With DFT-HSE06, we obtain for Sr2VN3 in C2/c an ε_inf of 5.75, a refractive index n of 2.40, a birefringence Δn of 0.159, a below-gap reflectance of 0.169 and an electronic polarizability αe of 14.1 Å³ per formula unit.